Simulation summary

At the LAK ΔSCF on r²SCAN geometries level, an O atom (neighbours Zn at 2.02 Å (which has 4 O), In at 2.12 Å (5 O), Zn at 2.16 Å (5 O), In at 2.19 Å (4 O); 2.85 Å from the defect) at an O vacancy (charge 0; the missing O was bonded to 2 In and 1 Zn; nearest metals Zn at 1.6 Å, In at 1.7 Å, In at 1.8 Å, In at 3.3 Å and Zn at 3.6 Å) in a-InZnO (In:Zn = 1:2) (remark: not checked against measurements; a learned potential made the glass) shows a ΔE_B(O 1s) with respect to the pristine-film O average of 0.27 eV.